First-principles data

Formula & Symmetry & Case & Method & Remark & Result \\
\hline
Pb4SnS4Se & Cm & - & PBEsol & - & bulk elastic modulus 58 GPa \\
Ag2GeSSe2 & Cmc2_1, orthorhombic & (100) face, thickness t = 18.2 Å & HISS & - & calculated minimum direct band gap 1.913 eV \\
NaCuZr2F11 & P-1, triclinic & neutral F vacancy defect (site 3 of 6), 30-atom host supercell & r2SCAN & - & average nearest-neighbor outward relaxation at the defect site -0.031 Å; largest displacement of a host atom 2.340 Å \\
Cd2SSe & I2_12_12_1, orthorhombic & neutral Se vacancy defect (site 1 of 2), 32-atom simulation cell, with respect to the elemental phases & HSE06 & - & formation energy E_f 3.02 eV \\
Ba2MnO3 & C2/c & - & PBEsol & not the ground state & formation enthalpy -2.23 eV/atom \\
γ-manganese monoselenide & - & (10-10) face, thickness t = 3.6 Å & SCAN+rVV10 & not the ground state & magnetic moment per atom 2.50 μB/atom \\
Hf6C5O & C2/m, monoclinic & neutral Hf vacancy defect (site 1 of 2), 36-atom simulation cell, with respect to the elemental phases & PBEsol & - & formation energy E_f 7.04 eV \\
Ni4Cu3Zn & I4/mmm, tetragonal & - & PBEsol & - & volume per atom 11.0 Å³/atom \\
MgTi2Rh3 & P4/mmm, tetragonal & neutral Mg vacancy defect, 24-atom host supercell & r2SCAN & - & density of states within about 0.4 eV of the Fermi energy 0.639 states/eV per atom \\
ZrNi3Si2 & P6/mmm, hexagonal & Hf at the Zr position, 1 out of 6 & r2SCAN & - & density of states within about 0.4 eV of the Fermi energy 0.503 states/eV per atom; spin polarization near EF -7.51 %; total magnetic moment per cell 10.24 Bohr magnetons; maximum site-projected spin moment 0.421 Bohr magnetons \\
RuSn2 & I4/mcm, tetragonal & W at the Sn position, 1 out of 16 & HSE06 & - & density of states within about 0.4 eV of the Fermi energy 0.407 states/eV per atom \\
Ga5NAs4 & Imm2, orthorhombic & neutral As vacancy defect (site 2 of 2), 30-atom simulation cell, with respect to the elemental phases & r²SCAN+SOC & doubtful: it includes the strain energy of another functional's geometry & formation energy E_f 3.07 eV \\